DFT results

*CH3C(C)C(C)CH3 → *CH3C(C)C(C)CH2 + *H over Ru(0001) / rev-vdW-DF2 (remark: this method missed its lab check) / activation barrier from the adsorbed reactant: 0.78 eV
the reaction CCHCHC* → CCHCC* + H* on Mo(110) / rev-vdW-DF2 (remark: this method missed its lab check) / activation barrier from the adsorbed reactant: 0.96 eV